AlBO3 (space group C2/c) by r²SCAN → density 3.55 g/cm³, cohesive energy 6.57 eV/atom